Computed values

compound; symmetry; case; functional; remark; Φ [eV]
aluminum; Fm-3m; isolated 3.91 nm thick (111) slab, 17 atomic layers; r²SCAN; this method missed its lab check on elements' work functions; 4.10